Computed values

r²SCAN with a full core hole run on a-InGaZnO4 obtained at a quenching rate of 3 K ps⁻¹, O atom (neighbours Zn at 1.91 Å (which has 4 O), Zn at 1.97 Å (4 O), In at 2.08 Å (5 O), In at 2.56 Å (6 O)), no defects, quench #2, broadening = 1 eV, energy calibrated to expt. ZnO peak (remark: such values missed their lab check; a learned potential made the glass) finished: O K-edge absorption threshold (taken at a cross-section of 0.25 Mb) = 531.36 eV, O K-edge XAS centroid (528–548 eV) = 538.69 eV, E_peak (O K-edge XAS, peak 1 of 3) = 533.2 eV, E_peak (O K-edge XAS, 2nd of 3 peaks) = 538.4 eV, O K-edge XANES peak position (peak 3 of 3) = 541.6 eV